First-principles data

| crystal | symmetry | system | functional | spacing of the Rh-Rh neighbours stretched most by the load at 13.8% strain in tension [Å] |
|---|---|---|---|---|
| RhSi (rhodium silicide) | P213 | B20 structure, loaded in tension along [110] under uniaxial stress | DFT-r2SCAN | 3.437 |